Q: What does PBE give for RbO3Cl (11-20) [R3m, no. 160] (9.1 Å thin film)?
A: The average nearest-neighbor distance is 1.812 Å, the slab thickness between the outermost nuclei is 7.799 Å and the shortest interatomic distance d_min is 1.514 Å.

Q: What does PBE give for the (010) surface of CSi2 [C2/m] (6.5 Å film)?
A: The average nearest-neighbor distance is 1.751 Å, the slab thickness between the outermost nuclei is 4.869 Å and the shortest interatomic distance d_min is 1.413 Å.

Q: What does PBE give for a 2D form of WMoTe3S?
A: The average nearest-neighbor distance is 2.575 Å, the z_max − z_min of the atomic positions is 3.756 Å, the lattice constant a is 3.449 Å, the lattice constant b is 5.965 Å, the mean interatomic distance between sulfur and its 3 nearest neighbouring atoms is 2.431 Å and the mean interatomic distance between tellurium and its 3 nearest neighbouring atoms is 2.730 Å.

Q: What does PBEsol give for beta-SnF2 (001) (16.5 Å thin film) (remark: doubtful: the cells may differ in a second way, such as a distortion that only some of them made, so their differences needn't come from the stated change)?
A: The average nearest-neighbor distance is 2.090 Å, the slab thickness between the outermost nuclei is 16.48 Å and the shortest interatomic distance d_min is 2.084 Å.

Task: estimate the PBE result for FeSi-type PtGa (001) (5.0 Å thin film).
Answer: average nearest-neighbor distance 2.530 Å, slab thickness between the outermost nuclei 3.181 Å and shortest interatomic distance d_min 2.503 Å

Task: estimate the PBEsol result for BeZnSTe (010) [Cm, no. 8] (9.7 Å thin film).
Answer: average nearest-neighbor distance 2.225 Å, slab thickness between the outermost nuclei 8.513 Å and shortest interatomic distance d_min 2.029 Å

Task: estimate the PBE result for the (010) surface of WMo [Cmmm] (9.0 Å film).
Answer: average nearest-neighbor distance 2.681 Å, slab thickness between the outermost nuclei 6.622 Å and shortest interatomic distance d_min 2.665 Å

Task: estimate the PBE result for tetragonal WSi2 (110) [I4/mmm, no. 139] (11.4 Å thin film).
Answer: average nearest-neighbor distance 2.549 Å, slab thickness between the outermost nuclei 9.222 Å and shortest interatomic distance d_min 2.511 Å

Task: estimate the LDA result for a (100) slab of WP (t ≈ 11 Å, outermost P atoms replaced with Sb).
Answer: average nearest-neighbor distance 2.493 Å, z_max − z_min of the atomic positions 11.67 Å and distance from a substituted site to the nearest host atom in the film 2.874 Å

Q: What does PBE give for ZrNbZn2 (010) [Amm2, no. 38] (4.7 Å thin film)?
A: The average nearest-neighbor distance is 2.610 Å, the slab thickness between the outermost nuclei is 3.209 Å and the shortest interatomic distance d_min is 2.450 Å.

Q: What does PBE give for NbAl5 (10-10) [P6_322, no. 182] (8.7 Å thin film)?
A: The average nearest-neighbor distance is 2.731 Å, the slab thickness between the outermost nuclei is 7.132 Å and the shortest interatomic distance d_min is 2.695 Å.

Task: estimate the PBEsol result for the (010) surface of Mg3Se2S [Cmc21] (7.2 Å film).
Answer: average nearest-neighbor distance 2.432 Å, slab thickness between the outermost nuclei 5.330 Å and shortest interatomic distance d_min 2.330 Å

Q: What does PBE+D3(BJ) give for a sheet of HfSnS4 [P2/m] (2 layers)?
A: The average nearest-neighbor distance is 2.549 Å, the z_max − z_min of the atomic positions is 8.770 Å and the average interlayer distance d is 5.828 Å.

Q: What does PBEsol give for Ti2ZnSi (110) [Pmmm, no. 47] (8.9 Å thin film)?
A: The average nearest-neighbor distance is 2.619 Å, the slab thickness between the outermost nuclei is 7.345 Å and the shortest interatomic distance d_min is 2.478 Å.

Task: estimate the PBEsol result for the (11-20) surface of CuPt-ordered In2AsSb [R3m] (8.9 Å film).
Answer: average nearest-neighbor distance 2.675 Å, slab thickness between the outermost nuclei 7.675 Å and shortest interatomic distance d_min 2.622 Å

Task: estimate the PBE result for Pd2Al (010) [Pnma, no. 62] (6.2 Å thin film).
Answer: average nearest-neighbor distance 2.537 Å, slab thickness between the outermost nuclei 4.077 Å and shortest interatomic distance d_min 2.507 Å